A N substitutional on S (N(S)) (site 4 of 8) in ordered Na0.75Li0.25S in P3m1 (12.5% N substitution) was studied in PBE+D3, where its calculated E_LUMO − E_HOMO equals 0.000 eV.
A neutral O vacancy defect (Vac(O)) in spinel In2CdO4 (supercell of 28 atoms) was studied in AM05, where its calculated E_LUMO − E_HOMO equals 0.131 eV.
Mo4S6SeTe in P3m1 was studied in LDA, where its calculated E_LUMO − E_HOMO equals 0.198 eV.
A neutral Mo vacancy (site 1 of 2) in W2Mo2S5Se3 in P3m1 (36-atom cell) was studied in PBE+D3(BJ) (remark: doubtful: the moment doesn't fit the electron count, so bands are partly filled on this k-mesh), where its calculated E_LUMO − E_HOMO equals 0.000 eV.
Ru substituting for Ta (6-fold site) in MgTiTa2O8 in P2 (1 in 4) was studied in HSE, where its calculated E_LUMO − E_HOMO equals 2.430 eV, its total spin moment ms of the cell equals 3 Bohr magnetons and its maximum local spin moment equals 1.577 Bohr magnetons.
A 2D sheet of NbSSe was studied in GFN1-xTB (tight binding), where its calculated E_LUMO − E_HOMO equals 0.000 eV.
A Cd substitutional on In (Cd(In)) (next to 1 As and 3 P) in ordered InAs0.5P0.5 in P3m1 (1 out of 18) was studied in GGA-PBEsol, where its calculated E_LUMO − E_HOMO equals 0.000 eV.
Within PBE+D3(BJ), a Pb substitutional on In (Pb(In)) (site 6 of 6) in In6P5Sb in Pm (1 out of 12) is found to have a calculated E_LUMO − E_HOMO of 0.000 eV.
Within LDA, a neutral Se vacancy defect (Vac(Se)) in Mo2S2SeTe in P3m1 (supercell of 24 atoms) is found to have a calculated E_LUMO − E_HOMO of 0.000 eV.
Within r²SCAN, Mn substituting for Zn in ZnSb2O4 in P42/mbc (1 in 4) is found to have a calculated E_LUMO − E_HOMO of 0.997 eV.
A neutral Si vacancy (site 2 of 5) in Si5Ge3 in P1 (32-atom cell) was studied in PBE+D2, where its calculated E_LUMO − E_HOMO equals 0.000 eV.
Within PBE0@PBE, O substituting for F in rutile MgF2 in P42/mnm (under +1.5% of biaxial strain in the (001) plane, 1 in 16) is found to have a calculated E_LUMO − E_HOMO of 5.121 eV, a total spin moment ms of the cell of 1 Bohr magnetons and a maximum local spin moment of 0.515 Bohr magnetons.
Within HSE, GaSr6N5 in P63/mcm is found to have a calculated E_LUMO − E_HOMO of 1.193 eV.
Within GGA-PBE, a neutral P-on-Al antisite (site 3 of 7) in Al7PAs6 in R3m (56-atom cell) is found to have a calculated E_LUMO − E_HOMO of 0.000 eV.
A neutral N vacancy defect (Vac(N)) (next to 2 B) in AlB2N3 in Cm (supercell of 30 atoms) was studied in rSCAN, where its calculated E_LUMO − E_HOMO equals 1.114 eV.
A Ni substitutional on Cu (Ni(Cu)) in 2H-GaCuO2 (1 out of 8) was studied in GGA-PBE, where its calculated E_LUMO − E_HOMO equals 0.000 eV.
Si substituting for P (site 1 of 3) in In3P2Sb in C222 (25% Si) was studied in BLYP, where its calculated E_LUMO − E_HOMO equals 0.000 eV.
Within GGA-PBE, a neutral As vacancy defect (Vac(As)) in Al2In2P3As in P1 (+0.5% biaxial strain in the (001) plane of the ordered structure, 32-atom supercell) (remark: doubtful) is found to have a calculated E_LUMO − E_HOMO of 0.089 eV.
Within HSE06@PBE, the neutral H interstitial (H(i)) in PdBaF4 in I4/mcm (supercell of 24 atoms) is found to have a calculated E_LUMO − E_HOMO of 2.507 eV, a total spin moment ms of the cell of 1 Bohr magnetons and a maximum local spin moment of 0.823 Bohr magnetons.
Within PBEsol+D3(BJ), a neutral As vacancy defect (Vac(As)) (site 1 of 4) in Ga5InP2As4 in Pm (supercell of 24 atoms) is found to have a calculated E_LUMO − E_HOMO of 0.000 eV.
An As substitutional on S (As(S)) in InS in Pnnm (25% As substitution) was studied in GGA-PBE, where its calculated E_LUMO − E_HOMO equals 0.000 eV.
Within HSE06+D3(BJ), a neutral Si vacancy defect (Vac(Si)) in SiC in I-4m2 (+1% biaxial strain in the (001) plane, 32-atom supercell) is found to have a calculated E_LUMO − E_HOMO of 0.000 eV, a total spin moment ms of the cell of 2 Bohr magnetons and a maximum local spin moment of 0.237 Bohr magnetons.
A Pb substitutional on In (Pb(In)) (site 4 of 6) in Ga2In6Se5S3 in P3m1 (16.7% Pb substitution) was studied in PBE+D3, where its calculated E_LUMO − E_HOMO equals 0.000 eV.
A Cl substitutional on S (Cl(S)) (site 1 of 2) in In2Cu2S3Se in C2 (1 out of 12) was studied in GGA-PBEsol, where its calculated E_LUMO − E_HOMO equals 0.000 eV.